Simulation summary

Compound, Case, Theory, Remark, net Bader charge of Li [e], Atomic volume of Li from Bader analysis [Å3], Magnetic moment per Li atom [μ_B], Minimum interatomic distance to Li [Å]
Li-for-Ru substitution in amorphous Ru80P20, site average, r2SCAN meta-GGA, a learned potential made the glass, 0.84, 2.9, 0, 2.42